Computed values

r2SCAN+SOC run on ZrWSe2Te2 (P2/m) (remark: doubtful: it includes the strain energy of another functional's geometry) finished: ΔEf = -0.6 eV atom⁻¹
SevenNet-l3i5+D3(BJ) (machine-learned potential) run on tetragonal HfO2 finished: ΔEf = -3.6 eV atom⁻¹ [measured: HfO2 (monoclinic, P21/c): formation enthalpy -1144.7 kJ/mol (298 K)]
DFT (PBE) run on Cu6 Mg1 O4 (P6_3mc) finished: ΔEf = -0.4 eV atom⁻¹
PBE+D3(BJ) run on Ag1 Br2 F2 Sb1 (P4mm) finished: ΔEf = -1.3 eV atom⁻¹
DFT (PBEsol) run on Ga1 In1 N2 (P3m1) (remark: doubtful: it includes the strain energy of another functional's geometry) finished: ΔEf = -0.2 eV atom⁻¹
DFT (PBE) run on Hf1 O6 Sr2 Ti1 (Amm2) finished: ΔEf = -3.3 eV atom⁻¹
DFT (PBE) run on Ga3 La1 Te4 (I422) finished: ΔEf = -0.6 eV atom⁻¹
MACE-MPA-0 (machine-learned potential) run on Si4 Ti1 W1 (F222) finished: ΔEf = -0.5 eV atom⁻¹